dissociation of adsorbed CH2CCHCH into adsorbed CHCHCCH and H on Rh(111) by rev-vdW-DF2 (remark: not checked against measurements) -> reaction energy (each species adsorbed separately) -0.06 eV
one N atom replacing one O atom in amorphous In-Ga-Zn oxide (In:Ga:Zn atomic ratio 3:1:2), at an O site originally bonded to Ga at 1.85 Å, Zn at 2.02 Å, Zn at 2.05 Å, In at 2.11 Å by r2SCAN (remark: a learned potential made the glass; not checked against measurements, and a related check on crystals missed; a single hole may be bound too weakly; one site in one model; includes a lasting rearrangement of the glass) -> transition level below conduction band (+1/0) 0.14 eV, transition level above valence band (+1/0) 0.94 eV